{"formula": "gas-phase dissociation SeMe(SMe) → SeMe + SMe", "xc": "r2SCAN-D4//ωB97X-D3(BJ)", "remark": "not checked against measurements", "bond dissociation energy at 0 K [eV]": 2.34}
{"formula": "amorphous Ga-Zn mixed oxide with a molar Ga-to-Zn ratio of 1:5", "case": "Ga atom (neighbours O at 1.84, 1.90 and 1.92 Å; H at 1.57 Å; nearest metal Zn at 2.81 Å; 1.57 Å from the defect) at an O vacancy holding one H (charge 0; as H on metal; the missing O was bonded to 1 Ga and 2 Zn; nearest metals Ga at 1.6 Å, Zn at 2.1 Å, Zn at 2.9 Å, Zn at 3.1 Å and Zn at 3.5 Å)", "xc": "LAK on r2SCAN geometries", "remark": "not checked against measurements; a learned potential made the glass; the isotropic part lacks core polarization; this form is never the stable one in HSE06", "isotropic ⁶⁹Ga hyperfine coupling [MHz]": 26.4, "principal ⁶⁹Ga hyperfine value (smallest in size) [MHz]": 22.6, "principal ⁶⁹Ga hyperfine value (middle in size) [MHz]": 22.9, "principal ⁶⁹Ga hyperfine value (largest in size) [MHz]": 33.8}
{"formula": "α-Al₂O₃", "sg": "R3̄c", "case": "P incorporated on the O sublattice, charge +5, P relaxed off the site, like an interstitial beside a vacancy, no free-carrier scattering, averaged over directions", "xc": "r2SCAN + T-matrix and Boltzmann transport", "remark": "this method missed its lab check on dopants that give free carriers; the defect's scattering is probably a little low", "threshold defect concentration (lowering the lattice thermal conductivity at 300 K by 10%) [cm⁻³]": 1.2e+19, "threshold defect concentration (lowering the lattice thermal conductivity at 300 K by 50%) [cm⁻³]": 1.8e+20}
{"formula": "Al-doped, O-deficient tetragonal ZrO₂ (P42/nmc) with Al on 6.25% of cation sites and compensating vacancies on 1.56% of O sites", "case": "clamped to the polar phase's (111) plane at -3% biaxial strain, in its own lowest orientation, one quasi-random Zr30Al2O63 cell", "xc": "r2SCAN+rVV10", "remark": "not checked against measurements; the tetragonal cell is distorted, and is tetragonal only on average", "mean optical permittivity": 4.92}
{"formula": "a-HfO₂ (6.7 OH/nm²)", "case": "reaction HfCl4 → HfCl3* + Cl* at a full inhibitor layer of hexanethiol (bound by HexSH + OH* → C6H13S* + H2O; 4.2 per nm²), less one molecule per cell,, 1.19 nm² cell", "xc": "rev-vdW-DF2//r2SCAN+rVV10", "remark": "not checked against measurements; one patch of a glass that a learned potential made", "reaction energy (from the separated reactants to the adsorbed products) [eV]": -0.74}
{"formula": "the gas-phase dissociation Ga(O)H⁺ → GaH⁺ + O", "xc": "ωB97M-V//ωB97X-D3(BJ)", "remark": "not checked against measurements", "dissociation energy at 0 K [eV]": 2.88}
{"formula": "reaction H₂O + Hf(OH)₃(OHfF(OH)₂) → HfF(OH)₃ + Hf(OH)₄ in aqueous solution", "case": "undissociated molecules at 1 mol/L in pure water, no explicit solvent", "xc": "ωB97M-V/C-PCM//B3LYP-D4", "remark": "checked against only a few measurements", "Gibbs energy of reaction at 25 °C [kJ/mol]": -1.0}
{"formula": "reaction (MeCp)* → cyclo[C(CH2)CHCHCHCH]* + H* on Rh(111)", "xc": "r2SCAN+rVV10//rev-vdW-DF2", "remark": "not checked against measurements; the slab's lower magnetic state isn't used", "reaction energy (each species adsorbed separately) [eV]": -0.51}
{"formula": "diamond cubic Si", "sg": "Fd3̄m", "case": "In at a substitutional site adjacent to an interstitial Na atom, in its lowest form at each charge", "xc": "HSE", "relaxation volume (charge 0) [Å³]": 24.6, "slope of the formation energy with tensile biaxial strain in the (001) plane (charge 0) [meV/%]": -189, "slope of the formation energy with tensile strain under uniaxial stress along [110] (charge 0, minimum over orientations) [meV/%]": -97, "slope of the formation energy with tensile strain under uniaxial stress along [110] (charge 0, maximum over orientations) [meV/%]": -80}
{"formula": "gas-phase reaction Si(NH2)(NMe2)3 → Si(NMe2)3 + NH2", "xc": "a collision-limit estimate on PBE0-D3(BJ)", "remark": "not checked against measurements", "log10 of an upper bound on the high-pressure rate constant in s⁻¹ (200 °C)": -29.9, "log10 of an upper bound on the high-pressure rate constant in s⁻¹ (300 °C)": -21.4, "log10 of an upper bound on the high-pressure rate constant in s⁻¹ (400 °C)": -15.4}
{"formula": "F-transfer step from adsorbed CFO to the Mo(110) surface, CFO* → CO* + F*", "xc": "harmonic transition-state theory on RPBE//rev-vdW-DF2", "log10 of the forward rate constant in s⁻¹ (200 °C)": 10.9, "log10 of the forward rate constant in s⁻¹ (300 °C)": 11.2, "log10 of the forward rate constant in s⁻¹ (400 °C)": 11.5, "log10 of the backward rate constant in s⁻¹ (300 °C, per site at unit coverages)": -1.5}
{"formula": "reaction cyclo[C(CH2CH3)CH2CH2CHCH]* → EtCpH* + H* on Al-terminated RuAl(100)", "case": "EtCpH: 1-ethylcyclopentadiene", "xc": "rev-vdW-DF2", "remark": "not checked against measurements", "reaction energy (each species adsorbed separately) [eV]": 0.18}
{"formula": "amorphous multicomponent oxide with In, Ga and Zn cations in a mole ratio of 4:2:3", "case": "In atom (bonded to 6 O; 2.82 Å from the defect) at an O vacancy holding two H (charge +2; as one H on metal and a hydroxyl; the missing O was bonded to 3 In and 1 Zn; nearest metals In at 2.0 Å, Zn at 2.1 Å, In at 2.3 Å, In at 2.7 Å and Ga at 3.1 Å)", "xc": "LAK on r2SCAN geometries", "remark": "such values missed their lab check, which had only other elements; a learned potential made the glass", "quadrupole coupling C_Q of ¹¹⁵In [MHz]": -149}
{"formula": "isolated Pt adatom on clean β-Si₃N₄(0001)", "case": "unreacted with the surface", "xc": "rev-vdW-DF2", "remark": "the same calculation in r2SCAN+rVV10 missed its lab check; the program warned about an electronic state; the surface is metastable, as it has a lower form", "binding energy against the free atom (positive if bound) [eV]": 5.53}
{"formula": "abstraction reaction PtCl₂(CO)₂ + SiCl₃ → PtCl(CO)₂ + SiCl₄ in the gas phase", "xc": "PW6B95-D3(BJ)//ωB97X-D3(BJ)", "remark": "the same calculation in ωB97M-V missed its lab check on activation energies; strong spin-orbit coupling is left out", "activation enthalpy at 298 K (from separated reactants, doublet path) [kJ/mol]": -46.9}
{"formula": "gaseous AgO", "case": "name: silver monoxide", "xc": "B2GP-PLYP-D3(BJ)//ωB97X-D3(BJ)", "remark": "not checked against measurements", "vertical ionization energy [eV]": 9.07, "adiabatic ionization energy [eV]": 8.85, "vertical electron affinity [eV]": 1.21, "adiabatic electron affinity [eV]": 1.26, "anion vertical detachment energy [eV]": 1.32}
{"formula": "ZrO2", "sg": "Pca21", "case": "N on O's site, on the 4a site with 3 Zr + 1 O neighbours at a mean 2.23 Å", "xc": "DD-RSH-CAM", "remark": "a charge may not be stable; this method missed its lab check on levels", "emission width at 300 K (electron capture at charge 0) [eV]": 0.71}
{"formula": "single gas-phase pair of neutral He and B atoms", "case": "lowest electronic state found", "xc": "scalar-relativistic r2SCAN", "highest occupied orbital energy (1.2 Å apart) [eV]": -4.75, "highest occupied orbital energy (1.3 Å apart) [eV]": -4.62, "highest occupied orbital energy (1.4 Å apart) [eV]": -4.53, "highest occupied orbital energy (1.5 Å apart) [eV]": -4.47, "highest occupied orbital energy (1.6 Å apart) [eV]": -4.44, "highest occupied orbital energy (1.8 Å apart) [eV]": -4.44}
{"formula": "reaction GeHF₃(g) + e⁻ → GeHF₂⁺(g) + F⁻(g) + e⁻", "xc": "ωB97M-V//ωB97X-D3(BJ)", "remark": "not checked against measurements", "thermochemical threshold energy at 0 K [eV]": 11.03}
{"formula": "amorphous phase of InGaZnO₄ (270 K/ps quench)", "case": "O atom (bonded to 1 In, 1 Ga and 1 Zn at 1.81 to 2.14 Å), defect-free, quenched sample 6", "xc": "r²SCAN", "remark": "such values missed their lab check; a learned potential made the glass", "quadrupole coupling C_Q of ¹⁷O [MHz]": -4.02, "field-gradient asymmetry η": 0.81}
{"formula": "reaction Ru(tmm)(CO)3* → Ru(tmm)(CO)2* + CO* on Ru(0001) precovered with 3.1 tmm per nm²", "case": "1.59 nm² cell, tmm: trimethylenemethane", "xc": "rev-vdW-DF2", "remark": "this method missed its lab check on clean surfaces' barriers; getting through the layer probably has a higher barrier", "activation barrier from the adsorbed reactant [eV]": 0.94, "energy of the transition state relative to the gas-phase reactant [eV]": 0.47}
{"formula": "N-covered NiAl(110) at a coverage of 8.7 N atoms/nm², starting from the clean surface", "case": "0.92 nm² cell", "xc": "RPBE//r2SCAN+rVV10", "remark": "a rebuilt layer, which a real surface needn't reach; r2SCAN+rVV10 missed its lab check on level shifts; r2SCAN+rVV10's magnetism here may be an artefact; this coverage is unstable against its neighbours, or a lower structure was missed", "work function [eV]": 3.69, "change in work function from the unmodified surface [eV]": -0.93}
{"formula": "TiSi₂", "sg": "Fddd", "case": "off-center H_Si, with a the shortest axis and c the longest", "xc": "GGA-PBEsol", "remark": "not checked against measurements", "formation energy relative to that of H's most stable site (extreme Ti-rich limit, where a native defect costs no energy) [eV]": 1.13, "formation energy relative to that of H's most stable site (extreme Si-rich limit, where a native defect costs no energy) [eV]": 2.89, "formation energy relative to that of H's most stable site (chemical potentials midway between their two extremes) [eV]": 2.01}
{"formula": "calcium- and hafnium-codoped wurtzite AlN, with 25% and 25% of cation sites occupied, respectively", "case": "stress-free, one quasi-random Al24Ca12Hf12N48 cell", "xc": "HSE", "remark": "this method missed its lab check", "calculated band gap (counting any defect levels) [eV]": 2.77}
{"formula": "gas-phase dissociation SiMe3(CF3) → SiMe2(CF3) + CH3", "xc": "r2SCAN-D4//ωB97X-D3(BJ)", "remark": "not checked against measurements", "bond dissociation energy at 0 K [eV]": 3.69}
{"formula": "SrAu3Al2", "sg": "Pnma", "case": "r2SCAN structure, axes b < c < a", "xc": "r2SCAN+SOC + Boltzmann transport with a constant mean free path", "remark": "not checked against measurements", "transverse orbital magnetoresistance Δρ/ρ (averaged over three axes, with field times mean free path at 100 T nm) [%]": 5.5, "transverse orbital magnetoresistance Δρ/ρ (averaged over three axes, with field times mean free path at 1000 T nm) [%]": 120, "longitudinal orbital magnetoresistance Δρ/ρ (averaged over three axes, with field times mean free path at 100 T nm) [%]": 2.0, "longitudinal orbital magnetoresistance Δρ/ρ (averaged over three axes, with field times mean free path at 1000 T nm) [%]": 31}
{"formula": "amorphous Ga-Zn oxide (Ga:Zn = 1:1)", "case": "O atom (bonded to 2 Ga and 1 Zn at 1.81 to 2.16 Å), defect-free, quenched sample 1", "xc": "HSE06 on r2SCAN geometries", "remark": "such values missed their lab check; a learned potential made the glass", "quadrupole coupling C_Q of ¹⁷O [MHz]": 4.87}
{"formula": "single Ir adatom on a pseudomorphic Rh monolayer on Ir(111)", "xc": "GGA-PBEsol", "remark": "the same calculation in r2SCAN+rVV10 missed its lab check on metal adatoms; the added element's arrangement is assumed", "adsorption energy from the free atom (negative if bound) [eV]": -5.775}
{"formula": "diamond-cubic Ge", "sg": "Fd-3m", "case": "Cd on Ge's site, charge -2", "xc": "r²SCAN", "on-site force constant of Cd (in any direction) [eV/Å²]": 8.9}
{"formula": "amorphous multicomponent oxide with In, Ga and Zn cations in a mole ratio of 2:1:1", "case": "O atom (bonded to 2 In and 2 Zn; 2.87 Å from the defect) at an O vacancy holding two H (charge 0; as two H on metals; the missing O was bonded to 2 In and 2 Zn; nearest metals Zn at 2.0 Å, In at 2.1 Å, In at 2.2 Å, Zn at 2.5 Å and Zn at 3.4 Å)", "xc": "r²SCAN", "remark": "such values missed their lab check; a learned potential made the glass", "quadrupole coupling C_Q of ¹⁷O [MHz]": -1.76, "field-gradient asymmetry η": 0.89}
{"formula": "reaction AgCl(C₂H₄)(g) + e⁻ → Ag(C₂H₄)⁺(g) + Cl⁻(g) + e⁻", "xc": "CCSD(T)//ωB97X-D3(BJ)", "remark": "not checked against measurements", "thermochemical threshold energy at 0 K [eV]": 6.75}
{"formula": "α-cristobalite SiO₂(101) slab terminated by 4.9 single Si–OH groups per nm² of surface", "case": "etch step (*O)SnF3 + HF(g) + H2O(g) → *OH + H2O(g) + SnF4(g) (HF breaking the last Sn-O back bond, with H2O as the proton's relay; once the site has reacted with 2 HF; Sn in place of the reacting Si atom; the site also has a dative bond to *OH), 1.63 nm² cell", "xc": "r2SCAN+rVV10", "remark": "a lower adsorbed state, with the proton already passed, may exist; a proton is already shared or passed in the adsorbed state; the saddle covers only a later part of the step", "zero-point correction to the activation barrier (from the adsorbed state) [eV]": 0.00}